crystal  symmetry  method  result
LiSrPuBr6  P-31c  r2SCAN+U  volume 33.2 Å^3/atom
perovskite ScVO3  -  DFT-HSE06  calculated smallest valence-to-conduction band separation at the same k-point 2.75 eV